Crystal & Case & Theory & Shortest Mg-Ni distance [Å] & Shortest Mg-Al distance [Å] & Expansion normal to the boundary, relative to the clean one [Å] \\
\hline
CsCl-type NiAl bicrystal with Mg-for-Ni substitution at its Σ5 (310)[001] symmetric tilt boundary & 1.29 solute atoms per nm² & DFT-r2SCAN & 2.32 & 2.68 & 0.07 \\